DFT results

When Fe on Si's site in 3C-SiC (F-43m) (charge -1, 5 unpaired electrons, no free-carrier scattering) is calculated with HSE06 (partly with r2SCAN force constants) + T-matrix and Boltzmann transport (remark: the same calculation in r2SCAN missed its lab check on dopants that give free carriers; the defect's scattering is probably a little low; leaves out scattering by the defect's spin or reorientation; may not be converged in the phonon mesh), the phononic thermal conductivity at 300 K with 1 × 10¹⁷ defects per cubic centimeter is 540 W/m·K, the phonon heat conductivity for 1 × 10¹⁸ defects per cubic centimetre at 300 K is 526 W/m·K, the phonon contribution to the thermal conductivity at 300 K with 1 × 10¹⁹ defects per cm³ is 448 W/m·K, the κ_L at 300 K with 1 × 10²⁰ defects/cm³ is 271 W/m·K and the lattice part of the thermal conductivity at 300 K with 1 × 10²¹ defects per cm³ is 127 W/m·K.